Computed values

According to r2SCAN+U+rVV10, monoclinic Cl₃RbTi (space group C2/m) has a density of 3.04 g/cm³.
Experimentally, K2MoO4 (monoclinic, C2/m) has a density of 3.105 g/cm³ (X-ray powder diffraction). At the DFT (PBE) level, monoclinic K₂MoO₄ (space group C2/m) (spin polarisation off) shows a density of 2.95 g/cm³ and a cohesive energy of 5.08 eV/atom.
According to DFT (r2SCAN), hexagonal Be₂Ni (space group P6₄22) has a density of 4.98 g/cm³, an energy above competing phases of 40 meV/atom, a cohesive energy of 4.40 eV/atom and a states at Fermi level of 0.32 per eV per atom.
In experiments on Os (P63/mmc), the density is 22.6 g/cm³ (hexagonal) and the cohesive energy is 187 kcal/mol (298 K). At the DFT (r2SCAN) level, Os (space group P63/mmc) shows a density of 22.54 g/cm³, an energy above competing phases of 1 meV/atom, a cohesive energy of 8.12 eV/atom and a states at Fermi level of 0.58 per eV per atom.
According to r2SCAN+U, hexagonal CsFe₂O₄ (space group P-62c) has a density of 3.97 g/cm³ and an energy above competing phases of 110 meV/atom.
According to DFT (r2SCAN), MnCr3S6 (space group R3) has a density of 3.86 g/cm³, a cohesive energy of 4.11 eV/atom and a states at Fermi level of 0.407 per eV per atom.
At the DFT (r2SCAN) level, tetragonal AgAlF₆Mg (space group P4/nmm) shows a density of 4.15 g/cm³ and a cohesive energy of 4.70 eV/atom.
At the r2SCAN+rVV10 level, AgInSiS4 (space group I-4) shows a density of 3.81 g/cm³, an energy above competing phases of 9 meV/atom and a cohesive energy of 3.93 eV/atom.